With r2SCAN+rVV10, we obtain for anatase-type TiO2 with Ti-site co-doping by 1 La and 1 Sb per 8 formula units (lowest-energy configuration found, zero stress, space group P1) (remark: not checked against measurements) a mean bond length of Ti of 1.932 Å, an effective coordination number of Ti of 5.4, a mean bond length of La of 2.345 Å, an effective coordination number of La of 5.6, a mean bond length of Sb of 1.975 Å and an effective coordination number of Sb of 6.